Simulation summary

With r2SCAN+rVV10, we obtain for NaInSb4 (C2, no. 5) a formation energy from the elements of -0.18 eV/atom.